Calculated properties

TlGaSSe in P6$_3$mc, no. 186, biaxially strained by +1.2% in the (0001) plane by DFT (LDA) (remark: doubtful: the gap is so narrow that the bands may be crossed or inverted) → theoretical lowest direct bandgap 0.096 eV
Ir$_4$Cu in I4/m, no. 87 by DFT-HSE06 → DOS within ~0.4 eV of E$_F$ 0.635 states/eV per atom, shear modulus (VRH average) 186.4 GPa, Young's modulus E in the Hill approximation 472.6 GPa, C$_{11}$ 545.9 GPa, C$_{12}$ 231.0 GPa, C$_{13}$ 240.8 GPa